We ran rev-vdW-DF2 with HSE06 band edges on Rh on Hf's site in HfO2 (space group P42/nmc) (with the pure elements as reservoirs) (remark: not checked against measurements) and found that its defect formation energy at mid-gap is 9.74 eV and its energetically most favorable charge state, Fermi level halfway between VBM and CBM is -1 e.
When substitutional N on the O site (NO) in rhombohedral AlLaO3 (net spin moment: 1 μB for charge +2, 2 μB for charge +1, metastable defect configuration for charge +1) is calculated with DD-r²SCAN + one-dimensional multiphonon theory with HSE06 coupling (remark: one charge is never the lowest (negative U); from an extrapolated curve; near or past the s-wave limit, so it only shows fast capture; such values missed their lab check badly, and real capture can be far faster), the electron-capture cross section of the +2 charge state at room temperature, direct multiphonon process is 7.7e-13 cm².
When a Zn atom (bonded to 4 O; 2.62 Å from the defect) at interstitial H (charge -1; as a hydroxyl; nearest metals Ga at 2.5 Å, Zn at 2.6 Å, Ga at 2.7 Å, Zn at 2.8 Å and Ga at 3.0 Å) in a-Ga-Zn-O (cation ratio Ga:Zn = 5:1) is calculated with HSE06 on r²SCAN geometries (remark: such values missed their lab check; a learned potential made the glass; metals trap two of the electrons), the ⁶⁷Zn NMR quadrupolar coupling parameter C_Q is -15.9 MHz.
We ran optB88-vdW on rev-vdW-DF2 geometries on an ordered monolayer of C6H6O (R-OH → RO* + ½ H2, R = phenyl) on bare Rh(111) surface (4.02 molecules/nm², 2 per cell) (remark: not checked against measurements; noisy by about 0.05 eV) and found that its substrate workfunction (WF) before SAM deposition is 5.45 eV.
When NiAl (space group Pm-3m) (in shear on (001) along [100], other stresses relaxed) is calculated with RPBE (remark: past the first instability in r2SCAN), the τ_true at shear strain γ = 19.2% is 16.9 GPa, the τ_true at shear strain γ = 21% is 17.2 GPa, the τ_true at shear strain γ = 22.3% is 17.2 GPa, the τ_true at shear strain γ = 24.5% is 17.0 GPa and the τ_true at shear strain γ = 28% is 16.6 GPa.
When the Ge–Si complex (GeY–SiY) in cubic Y2O3 (space group Ia-3, #206) (lowest-energy configuration for each charge state) is calculated with hybrid DFT (HSE06) (remark: not checked against measurements), the formation enthalpy change ΔH_f of the defect (q = -2, E_F = E_VBM) at -1.5% hydrostatic volumetric strain is 57 meV, the formation enthalpy change ΔH_f of the defect (q = -2, E_F = E_VBM) at +1.5% hydrostatic volumetric strain is -76 meV, the ΔE_f at -2% biaxial strain in the (001) plane, lowest-energy defect orientation, q = -2, E_F = E_VBM is -30 meV, the ΔE_f at +2% biaxial strain in the (001) plane, lowest-energy defect orientation, q = -2, E_F = E_VBM is -305 meV, the ΔE_form (-1% strain, uniaxial stress ∥ [110], q = -2, E_F at VBM, most stable orientation) is -72 meV and the ΔE_form (+1% strain, uniaxial stress ∥ [110], q = -2, E_F at VBM, most stable orientation) is -125 meV.
When gaseous MoI2 (name: molybdenum diiodide) is calculated with G0W0@ωB97X-D3(BJ)//ωB97X-D3(BJ) (remark: not checked against measurements), the electron binding energy of occupied level 13, numbered downward from the highest with degenerate levels taken together is 11.9 eV and the electron binding energy of occupied level 14, numbered downward from the highest with degenerate levels taken together is 20.7 eV.
We ran binary-encounter-Bethe (BEB) theory on G0W0 levels//ωB97X-D3(BJ) on gaseous GeMe(CF3) (name: methyl(trifluoromethyl)germanium) (remark: this method missed its lab check) and found that its peak electron-impact TICS is 11.4 Å².
When gaseous NiHBrCl2 is calculated with ωB97M-V//ωB97X-D3(BJ) (remark: spin-contaminated; a species has a lower, rearranged form), the ground-state spin multiplicity (2S+1) is 1.
When a C atom (in a molecule with no bond to the surface; bonded to 3 H and C; one of 6 alike) of intact adsorbed W(NtBu)2(NMe2)2 on β-Si3N4(0001) slab terminated by 6.0 NH2 and 6.0 NH per square nanometer of surface (coverage = 0.67/nm2) is calculated with r²SCAN ΔSCF on r²SCAN+rVV10 geometries (remark: not checked against measurements), the core-level C 1s binding-energy shift (relative to C bonded to 3 H and C in gaseous W(NtBu)2(NMe2)2) is -0.77 eV, the initial-state part of the C 1s shift (relative to C bonded to 3 H and C in gaseous W(NtBu)2(NMe2)2) is -0.09 eV and the final-state (screening) part of the C 1s shift (relative to C bonded to 3 H and C in gaseous W(NtBu)2(NMe2)2) is -0.68 eV.
When the ligand transfer O* + TiF4 → O-TiF3* + F*, which hands F to a top Al atom (originally bonded to 3 O) on amorphous Al2O3 at zero adsorbate coverage (1.11 nm² supercell) is calculated with HSE06-D3(BJ)//r²SCAN+rVV10 (remark: not checked against measurements; a higher saddle may lie on the way; one patch of a glass that a learned potential made), the E(TS) − E(adsorbed state) is 0.55 eV and the E_TS − E_separated reactants is -2.10 eV.
When a chlorine adatom on zirconium (0001) is calculated with r²SCAN+rVV10 (remark: this method missed its lab check on barriers; the slab's magnetism may be an artefact), the E_d (hopping, easiest direction) is 0.255 eV.
We ran ωB97M-V/SMD//B3LYP-D4 on Si–Si bond cleavage in the silicon cluster model SiF3-SiH3 by OH⁻ in the presence of N(CH3)4⁺ in aqueous solution (microsolvated by 3 additional H2O, c(preassociated etchant) = 1 mol/L, competing associative path, not the lowest path found) (remark: this method missed its lab check; rough, as a constrained structure stands in for a saddle) and found that its effective activation Gibbs energy at 25 °C (maximum rise above the lowest preceding minimum, reactants included) is 75.7 kJ/mol.
We ran HSE06 on r²SCAN geometries on an O atom (bonded to 3 Zn; to 4 Zn without the defect; 2.52 Å from the defect) at an O vacancy (charge +2; the missing O was bonded to 1 In and 2 Zn; nearest metals In at 2.1 Å, Zn at 2.3 Å, Zn at 2.4 Å, Zn at 3.1 Å and Zn at 3.1 Å) in amorphous In-Zn oxide (In:Zn = 1:5) (remark: such values missed their lab check; a learned potential made the glass) and found that its ¹⁷O quadrupole coupling C_Q (eQV_zz/h) is 2.79 MHz.
We ran DFT (r2SCAN) on 2D NbOBr2 (monolayer, NbOI2 prototype) (under +2% uniaxial strain along the chain axis, halide-bridged axis clamped, relaxed from polar starting geometry) (remark: not checked against measurements) and found that its E_VBM − E_vac (top side) is -5.935 eV and its energy of the conduction band bottom with the top-side vacuum level set to zero is -4.649 eV.
When the elementary step CH3OH* → CH3* + OH* over Ru(0001) at a (Cp) precoverage of 1.3 per nm² (supercell area of 1.59 nm²) is calculated with RPBE//rev-vdW-DF2 (remark: a structure isn't fully relaxed; a lower path, on which other bonds change too, may exist), the intrinsic activation energy of the surface step, from the adsorbed reactant is 1.49 eV, the reverse reaction barrier with respect to separately adsorbed products is 2.10 eV and the E_a,app (from the gas-phase reactant) is 1.52 eV.
When interstitially incorporated Ta in amorphous Ta36Si14N50 (starting positions at the largest voids, after relaxation, mean over sites) is calculated with RPBE on r²SCAN geometries (remark: not checked against measurements; a learned potential made the glass; an estimate, as the glass settled further at some sites; the glass settled further at some sites), the solution energy referenced to bulk Ta is -0.03 eV.
We ran r²SCAN + T-matrix and Boltzmann transport on Ti at an interstitial site (Ti_i) in wurtzite AlN (space group P63mc, #186) (defect conc. 1E20/cm3, q = +2, 2 unpaired e⁻, directional avg., excl. free-carrier scattering) (remark: this method missed its lab check on dopants that give free carriers; the defect's scattering is probably a little low; leaves out scattering by the defect's spin or reorientation) and found that its 300 K lattice thermal conductivity with phonon MFPs boundary-limited to 20 nm is 25.0 W/mK, its 300 K lattice thermal conductivity with phonon MFPs boundary-limited to 100 nm is 49.4 W/mK and its 300 K lattice thermal conductivity with phonon MFPs boundary-limited to 1000 nm is 87.3 W/mK.
We ran DFT (LDA) on Ge/Ti co-substituted Pca2₁ ZrO2 (Ge on 6.25% of cation sites, Ti on 6.25% of cation sites) (zero stress, single Zr28Ge2Ti2O64 SQS, homogeneous polarization switching via Pbcm, O ions crossing the cation planes) (remark: not checked against measurements; the polar phase is strongly distorted) and found that its ferroelectric switching barrier is 119.8 meV per formula unit, its energy of the switched state referenced to the as-built state, dopants staying on the same sites is 1.0 meV per formula unit and its P_s along c (ΔP/2) is 78.8 μC cm⁻².
We ran HSE06 on r²SCAN geometries on a Zn atom (neighbours O at 1.99, 2.07, 2.21 and 2.22 Å; H at 1.67 Å; nearest metal Zn at 3.06 Å; 1.67 Å from the defect) at an O vacancy holding one H (charge -1; as H on metal; the missing O was bonded to 2 In, 1 Ga and 1 Zn; nearest metals Ga at 1.8 Å, In at 2.1 Å, In at 2.2 Å, Zn at 2.2 Å and In at 3.5 Å) in non-crystalline In–Ga–Zn oxide with [In]:[Ga]:[Zn] = 5:1:3 (remark: such values missed their lab check; a learned potential made the glass; it may ionize in a larger cell; metals trap two of the electrons, and in HSE06 such forms are almost never as stable as charge +1; the sign means little, as η is near 1) and found that its ⁶⁷Zn NMR quadrupolar coupling parameter C_Q is 9.4 MHz and its EFG asymmetry parameter η is 0.96.
We ran hybrid DFT (HSE06) on an O vacancy plus added NH near the interface between amorphous HfO2 and the amorphous InGa3Zn2O8 beneath it (0.7 Å into the a-InGa3Zn2O8 from interface 1) (remark: one site in one model; one charge is only metastable; the glass itself may hold the carrier; the passivant doesn't stay bonded at the defect; includes a wider rearrangement of the stack; this method missed its lab check) and found that its trap energy E_T − E_V for the +5/+4 transition, with respect to the a-InGa3Zn2O8 valence band is 3.15 eV.
When an In atom (bonded to 5 O; 3.37 Å from the defect) at an O vacancy holding two H (charge 0; as two H on metals; the missing O was bonded to 4 Zn; nearest metals Zn at 1.7 Å, Zn at 2.0 Å, Zn at 2.5 Å, Zn at 3.1 Å and Zn at 3.4 Å) in a-In-Zn-O (cation ratio In:Zn = 1:3) is calculated with LAK on r²SCAN geometries (remark: such values missed their lab check, which had only other elements; a learned potential made the glass; includes a lasting rearrangement of the glass), the ¹¹⁵In nuclear quadrupole coupling constant (C_Q) is -236 MHz.
We ran r²SCAN with HSE06 band edges on substitutional vanadium on the Al site in cubic Al3InP4 (space group P-43m, #215) (chemically ordered alloy, elemental reservoirs (Δμ_i = 0 for all species)) (remark: not checked against measurements) and found that its defect formation energy at mid-gap is 1.11 eV and its energetically most favorable charge state, Fermi level halfway between VBM and CBM is 0.00 e.
When zinc-blende SiC (3C, F-43m) with 3.12% V substitution on the C sublattice (1.5×10²¹ dopants/cm³) (neutral dopant in a 3m configuration, repeated periodically, cell clamped at the dopant-free r2SCAN lattice, SO coupling ignored) is calculated with LAK on r²SCAN geometries (remark: not checked against measurements; the valence band edge is ill-defined), the calculated mean energy of the minority-spin V d level in the gap (above the valence band edge) is 0.880 eV, the calculated bottom of the minority-spin V d level in the gap (above the valence band edge) is 0.69 eV, the calculated top of the minority-spin V d level in the gap (above the valence band edge) is 1.01 eV, the filling of the minority-spin V d level in the gap is 100 % and the share on V of the minority-spin V d level in the gap is 42 %.